DFT results

DFT-r2SCAN gives Ar diffusing interstitially in cubic RhAl (Pm3̄m) (at the highest-energy saddle point for 3D diffusion, Ar coordinated by 4 Al and 2 Rh) a shortest argon-aluminum distance of 2.16 Å, a shortest argon-rhodium distance of 2.16 Å, an Ar offset from the nearest ideal Rh position of 1.56 Å and an Ar hop length of 1.20 Å.